LDA+U predicts that MgZnV2F10 [C2] has a volume of 12 Å³/atom.

MACE-MPA-0 (machine-learned potential) gives La8O4Se7S [P1] a volume of 24 Å³/atom.

SevenNet-l3i5 (machine-learned potential) predicts that MgZnLa4O8 [Cmmm] has a volume of 14 Å³/atom.

PET-OMat-S (machine-learned potential) predicts that SnCdSeTe [R3m] has a volume of 29 Å³/atom.